First-principles data

Within MACE-MPA-0 (machine-learned potential), the (11-20) surface of Zr2AlC [R-3m] (9.9 Å film) is found to have a surface energy σ of 2.06 J m⁻².